Computed values

1. L12 Ni3Fe (Pm-3m): PBEsol+DMFT maximum PM-phase persistent d-shell moment 2.562 μB, largest equal-time local magnetic moment of any d shell 2.773 μB
2. YAu2Al2 (#139), (100) surface plane, thickness t = 8.2 Å: HSE06 hybrid DFT (remark: doubtful) density of states N(E) averaged over approximately E_F ± 0.2 eV 0.393 states/eV per atom
3. MoAl5 (R-3c), Pt substituting for Mo, 1 in 8: DFT (PBEsol) substitutional energy 0.31 eV
4. Mg4B15Ge (#8), middle dopant–dopant configuration: r2SCAN+rVV10 (remark: doubtful) pair interaction energy E_int (negative values indicate attraction) -1.149 eV
5. ordered Hf0.5Ti1.5Al (#164): r2SCAN meta-GGA E_f -0.35 eV/atom
6. 1T-PtSe2 (P-3m1), Pb substituting for Pt, 1 in 9: HSE06+D3(BJ) density of states N(E) averaged over approximately E_F ± 0.4 eV 0.042 states/eV per atom
7. η-AuSn4 (#68), (010) surface plane, thickness t = 17.6 Å: DFT (PBEsol) (remark: doubtful) density of states N(E) averaged over approximately E_F ± 0.2 eV 0.502 states/eV per atom
8. PtAu2 (P-3m1), (11-20) surface, 7.1 Å film: DFT (PBEsol) electron work function 5.19 eV
9. ScCl2Br (#12): r2SCAN+D3(BJ) average volume per atom 27.3 Å³/atom
10. CaTiSb2 (#160), (11-20) surface plane, thickness t = 8.1 Å: DFT (PBEsol) density of states N(E) averaged over approximately E_F ± 0.2 eV 0.550 states/eV per atom
11. Ni3AgSn2Bi (#8), (010) surface plane, thickness t = 8.3 Å: HISS (remark: doubtful: it includes the strain energy of another functional's geometry) surface energy σ 0.97 J/m2
12. SrBe2N2 (I4/mcm), (100) surface, 11.2 Å film: revTPSS CBM depth below vacuum 2.94 eV
13. TiRh5Zn2 (#139), (100) surface plane, thickness t = 5.9 Å: HSE12 (remark: doubtful: it includes the strain energy of another functional's geometry) surface energy σ 2.32 J/m2
14. Cd2SnSe4 (#121), Br-for-Se substitution (BrSe), 1 out of 20: HSEsol calculated maximum gap around the Fermi energy 0.893 eV, calculated gap between the highest occupied and lowest unoccupied levels 0.588 eV, total spin moment per cell 1 μB, largest on-site spin moment 0.173 μB
15. Ti2Co3Al2 (#160), (11-20) surface plane, thickness t = 6.9 Å: r2SCAN meta-GGA (remark: doubtful) mean NN distance 2.358 Å, slab thickness between the outermost nuclei 6.079 Å, minimum distance between any two atoms 2.214 Å
16. Pd2Au3Cu (#12): DFT (PBEsol) density of states N(E) averaged over approximately E_F ± 0.4 eV 0.464 states/eV per atom
17. TaRu, thin (010)-oriented layer, with a thickness of about 10 Å: WC electron work function 4.25 eV
18. TaMo3Se7Cl (#1), middle dopant–dopant configuration: r2SCAN+D3(BJ) density of states N(E) averaged over approximately E_F ± 0.4 eV 0.469 states/eV per atom
19. VTeI (P21/m): r2SCAN+D3(BJ) E_f -0.74 eV/atom
20. Ta2W, (110) film, about 9 Å thick ({611} on the underlying cubic axes): DFT-LDA calculated band gap E_g 0.00 eV
21. Ta2Nb9 (#12): DFT (PBEsol) density of states N(E) averaged over approximately E_F ± 0.4 eV 1.385 states/eV per atom
22. Rb2MgFeH6 (#164): DFT-LDA (remark: doubtful) harmonic average of the effective mass of holes over crystal directions 9.224 mₑ
23. CuZnO2 (#156): DFT (PBEsol) density of states N(E) averaged over approximately E_F ± 0.4 eV 0.772 states/eV per atom, VRH shear modulus G 30.65 GPa, Young's modulus (Voigt–Reuss–Hill average) 85.97 GPa, elastic stiffness coefficient c11 193.9 GPa, elastic stiffness coefficient c12 131.8 GPa, elastic stiffness coefficient c13 113.2 GPa
24. Si7C5Ge2 (#44), P-for-Ge substitution (PGe), 1 out of 4: DFT (PBEsol) density of states N(E) averaged over approximately E_F ± 0.4 eV 0.123 states/eV per atom
25. Hf2TiS5Se (#8): DFT-LDA (remark: doubtful: the gap is so narrow that the bands may be inverted) harmonic average of the effective mass of holes over crystal directions 0.242 mₑ
26. CuAl2-type Ta2Ni (I4/mcm), V substituting for Ni, 1 in 8: r2SCAN meta-GGA density of states N(E) averaged over approximately E_F ± 0.4 eV 0.874 states/eV per atom
27. Rb6Li2Ag4Bi3Sb (#8): HSE06 hybrid DFT (remark: doubtful: the cell and its end members may not have kept one structure) energy relative to the composition-weighted average of Rb3LiAg2Bi2 and Rb3LiAg2Sb2 in their Pm forms 0.385 meV per atom
28. SrCuGe (#187), neutral interstitial He (He_i), 24-atom supercell, elemental reference states: PET-OMat-S (machine-learned potential) ΔE_f 0.35 eV
29. CrAg3S4 (#42): OFR2 total magnetic moment per atom 0.13 μB per atom
30. Ca3La2 (R-3m), neutral Ca vacancy (next to 9 Ca and 3 La), 35-atom cell: r2SCAN meta-GGA average nearest-neighbor outward relaxation at the defect site -0.015 Å, maximum host-atom displacement 0.057 Å
31. Fe3Ni3Pd2 (#65): RPA@PBEsol (remark: doubtful: it includes the strain energy of another functional's geometry) energy relative to the composition-weighted average of Fe3Pd5 and Fe3Ni5 in their Cmmm forms 25.93 meV per atom
32. TlGeF2Br (#11), two-dimensional crystal, 3-layer slab: DFT-LDA ionization energy 6.04 eV